DFT results

Formula  Symmetry  Theory  Remark  Direct absorption onset at α = 1 μm⁻¹ [eV]  Calculated E_onset − Eg [eV]  Direct absorption onset at α = 10 μm⁻¹ [eV]  Direct contribution to the absorption coefficient at 589 nm [per μm]  Ideal solar cell efficiency η (thickness L = 0.5 μm, direct absorption) [%]
Ho1 K2 O8 Rb1 V2  No. 164  r²SCAN shifted to the HSE06 gap  4f levels left out  5.10  0.13  5.39  0.00  0.0
Ba1 Cu2 F8  No. 5  r²SCAN shifted to the HSE06 gap  -  3.76  0.01  3.76  0.00  0.4
Cl5 Cs1 Fe1 Rb2  No. 140  r²SCAN+U+rVV10 shifted to the HSE06 gap  -  4.07  0.38  5.58  0.00  0.0
Fr2ScF5  P4/mmm  r²SCAN shifted to the HSE06 gap + SOC  -  7.75  0.07  8.60  0.00  0.0
Hf1 La2 O5  No. 15  r²SCAN shifted to the HSE06 gap  -  5.28  0.42  5.92  0.00  0.0
C8H9NO2  No. 14  r²SCAN+rVV10 shifted to the HSE06 gap  -  3.89  0.06  3.97  0.00  0.1
PrCrTeO6  P-31c  r²SCAN+U shifted to the HSE06 gap  4f levels left out  4.74  0.30  6.22  0.00  0.0
scheelite-type NaReO4  -  r²SCAN shifted to the HSE06 gap  -  5.40  0.27  5.52  0.00  0.0
Ag2 Br6 U1  No. 148  r²SCAN+U shifted to the HSE06 gap  -  2.86  0.06  4.17  0.00  5.3
Gd1 Na1 S4 Si1  No. 4  r²SCAN shifted to the HSE06 gap  -  3.87  0.14  4.47  0.00  0.1
CsK2InBr6  R3  r²SCAN+rVV10 shifted to the HSE06 gap  -  4.24  0.15  4.41  0.00  0.0
Cd2 O6 Sb1 Sc1  No. 146  r²SCAN shifted to the HSE06 gap  -  4.33  0.69  4.89  0.00  0.0